Calculated properties

When orthorhombic AsNb2P (Pmc21, No. 26) is calculated with DFT-PBEsol, the formation energy is -0.80 eV per atom.